Computed values

| Formula | Space group | System | Method | Remark | Energy of substitution [eV] |
|---|---|---|---|---|---|
| SrPb2Te3 | #12 | Bi-on-Pb substitution (Bi_Pb), 1 in 10 | PBEsol | doubtful | 1.0 |
| Mo3Al8 | #12 | Sn-on-Al substitution (Sn_Al) (site 2 of 4), 1 in 24 | AM05 | doubtful: it includes the strain energy of another functional's geometry | 1.2 |
| TiPdNi4 | #216 | Fe-on-Pd substitution (Fe_Pd), 1 in 4 | HSE06 | doubtful | -1.4 |
| In6PAsSb4 | #1 | Te-on-Sb substitution (Te_Sb) (site 3 of 4), 1 in 8 | LDA | doubtful: it includes the strain energy of another functional's geometry | 0.0 |